Computed values

With r²SCAN+U, we obtain for RbFeCr<sub>2</sub>O<sub>8</sub> (space group Pnma, no. 62) a Pugh ratio (K/G) of 1.48, a v<sub>l</sub> of 4.30 km s⁻¹, a v<sub>t</sub> of 2.56 km s⁻¹, a Debye sound velocity v<sub>D</sub> of 2.84 km s⁻¹, a θ<sub>Debye</sub> of 345 K and a minimum lattice thermal conductivity of 0.88 W/mK.
With DFT (r2SCAN), we obtain for Ba3Sr3Ag2In (space group P-62m) a Ba-5d N(E<sub>F</sub>) per eV per Ba atom of 1.05, a Sr-4d N(E<sub>F</sub>) per eV per Sr atom of 0.84, an Ag-4d N(E<sub>F</sub>) per eV per Ag atom of 0.026, an In-5s N(E<sub>F</sub>) per eV per In atom of 0.012 and an In-5p N(E<sub>F</sub>) per eV per In atom of 0.74.
Calculations on NaAtO<sub>3</sub> (space group Pnma, no. 62) with DFT (r2SCAN) yield a hole eff. mass (b direction) of 2.7 m₀, a m<sub>h</sub>* (∥ a) of 7.7 m₀ and a hole effective mass along c of 8.8 m₀.
With r²SCAN shifted to the HSE06 gap, we obtain for yttrium orthoscandate (YScO<sub>3</sub>) (space group P6<sub>3</sub>cm, no. 185) a real part of the refractive index at 589 nm with the electric field perpendicular to c of 1.94 and a n (E ∥ c, λ = 589 nm) of 1.98.